Calculations on Ru(cyclo[CH₂CHCHCHCHCH])(C₆H₆)/Ru(10-11) with rev-vdW-DF2 (remark: this method missed its lab check) yield a formation energy (against Ru(s), CH4(g) and H2(g)) of 8.90 eV.